First-principles data

Task: estimate the rev-vdW-DF2 result for the Si-terminated C49-TiSi2(021) slab (cell edges a < c < b) with adsorbed N2 (remark: this method missed its lab check).
Answer: adsorption energy E_ads (negative = bound) -0.41 eV and ΔEf [NH3(g)/H2(g) reference] 1.28 eV

Q: What does optB88-vdW//rev-vdW-DF2 give for the dissociation of SiI3OC(CH3)(CHC(CH3)(O))* into SiI2OC(CH3)(CHC(CH3)(O))* and I* on Si-terminated IrSi(011) (lattice parameters b < a < c) (remark: the same calculation in rev-vdW-DF2 missed its lab check; a lower, chelated state may have been missed; the barrier may be too low, as DFT didn't follow the whole path)?
A: The activation barrier relative to the adsorbed reactant is 0.29 eV.

Q: What does HSE06 ΔSCF on r2SCAN geometries give for the point defect Ge(N) in β-trisilicon tetranitride (charge -1, on the N site with 3 Si at 1.73 to 1.74 Å, atom: Ge with 3 Si at 2.16 to 2.21 Å, part of the defect) (remark: such values missed their lab check)?
A: The Ge 2p core-level shift with respect to Ge_Si in the 0 charge state is -4.43 eV.

Task: estimate the optB88-vdW//r2SCAN+rVV10 result for the reaction MoO2(acac)2 → MoO(acac)2* + O* (MoO2(acac)2 = bis(acetylacetonato)dioxomolybdenum) on clean (110) surface of tungsten (supercell area of 1.48 nm²) (remark: r2SCAN+rVV10 missed its lab check on barriers; a higher saddle may lie on the way; other bonds change too; the adsorbed molecule has a nearly broken bond; the saddle may be that of another motion).
Answer: Ea from the adsorbed state -0.21 eV

Q: What does transition-state theory on rev-vdW-DF2//r2SCAN+rVV10 give for the reaction [C4H9O3P]H* + Ru(EtCp)(dmpd) → [C4H9O3P]Ru(EtCp)* + Hdmpd (Ru(EtCp)(dmpd) = (2,4-dimethylpentadienyl)(ethylcyclopentadienyl)ruthenium) at a full inhibitor layer of butylphosphonic acid (bound by BuPO3H2 + OH* → PC4H10O3* + H2O; 3.4 per nm²) on amorphous SiO2 with 4.1×10¹⁴ OH/cm² (1.45 nm² supercell, gas pressure 10 Pa) (remark: not checked against measurements; a higher saddle may lie on the way; an unconfirmed saddle; one patch of a glass that a learned potential made; the slab has a lower form; with estimated vibrations)?
A: The Arrhenius activation energy Ea with the adsorbed state as initial state, T = 250 °C is 1.68 eV, the lg(k/s⁻¹) for the reaction starting from the adsorbed state, 250 °C is -1.9, the base-10 logarithm of the reverse rate coefficient in s⁻¹ at 250 °C is 1.2 and the log10 of the gross forward rate per site in s⁻¹ at 250 °C, not corrected for the reverse reaction is -10.9.

Task: estimate the ωB97M-V/SMD//B3LYP-D4 result for the aqueous-phase oxidation of Ge(SiH3)3-SiH3 (a model cluster for SiGe) with H2O2 at the Ge-Si bond (3 extra explicit H2O, [etchant] = 1 M, multistep oxidation, not the lowest path found) (remark: this method missed its lab check; ωB97M-V's barriers for Ge and SiGe are far above those from measured etch rates).
Answer: ΔG‡ at 25 °C (maximum rise in G from the reactants or any prior minimum) 126.4 kJ/mol

Q: What does PBE0-D3(BJ)//ωB97X-D3(BJ) give for the gas-phase bond fission of W(O)H yielding WO + H (remark: not checked against measurements; a ground state's spin is unsure)?
A: The bond dissociation energy at 0 K is 2.86 eV.

Task: estimate the HSE06 on r2SCAN geometries result for Sb-doped SiGe (F-43m, 6.25% of Si sites substituted, 1.5×10²¹ cm⁻³) (long-range-ordered alloy, regularly spaced neutral dopants, constrained to the pristine r2SCAN cell, no SO coupling) (remark: not checked against measurements).
Answer: VBM shift upon doping, with host-core alignment -0.074 eV, unfolded spectral weight of the valence band maximum 98 %, Sb contribution to the valence band maximum 5.8 %, CBM shift upon doping, with host-core alignment -0.142 eV, unfolded weight at the conduction band edge Ec 97 % and CBM weight on Sb 8.4 %

Task: estimate the RPBE result for W substitution for Co at the Σ11 (113)[1-10] symmetric tilt GB in fluorite CoSi2 (solute coverage of one atom per 0.94 nm²) (remark: not checked against measurements; the fracture surfaces are metastable).
Answer: Rice-Wang embrittlement energy per solute atom, signed negative for embrittlers and positive for cohesion enhancers, solute not redistributed after cleavage 0.70 eV

Q: What does transition-state theory on HSE06-D3(BJ)//r2SCAN+rVV10 give for the reaction O-H* + MoO2Br2 → O-MoOBr2(OH)* on amorphous MoO3 with 4.1 OH/nm² (model of the native oxide on Mo) (1.46 nm² supercell, gas pressure 10 Pa) (remark: r2SCAN+rVV10 missed its lab check on sticking probabilities; an upper limit; from a constrained structure, not a true saddle; one patch of a glass that a learned potential made; the product can fall back, so it assumes a further step that takes 1 s; with estimated vibrations)?
A: The log10 of the site-normalized net reaction rate in s⁻¹ at 150 °C, with competing channels neglected is -4.9, the log10 of the site-normalized net reaction rate in s⁻¹ at 250 °C, with competing channels neglected is -6.7, the log10 of the site-normalized net reaction rate in s⁻¹ at 350 °C, with competing channels neglected is -7.9 and the log10 of the site-normalized net reaction rate in s⁻¹ at 450 °C, with competing channels neglected is -8.7.

Q: What does r2SCAN-D4/SMD//B3LYP-D4 give for neutral hydrolysis of the Si–C bond of the SiC or SiCO model cluster SiF3-CH2SiH3 in water (associative route in pure H₂O, 3 explicit waters in addition to the reactants) (remark: this method missed its lab check)?
A: The ΔG of the product complex vs. separated reactants (25 °C) is -60.5 kJ/mol.

Q: What does r2SCAN+rVV10 give for (Al, Nb) co-doped SrTiO3 perovskite (1 Al and 1 Nb on Ti sites per 8 f.u.) (most stable of the arrangements considered, mechanically free, symmetry Pm, pseudocubic a, b, c from shortest to longest) (remark: not checked against measurements; the cell is polar, so this may be a frozen ferroelectric's response; omits the quantum motion that keeps real SrTiO3 non-polar; includes local shifts around the defects)?
A: The ionic polarization P_ion (nominal charges) is 4.9 μC/cm2.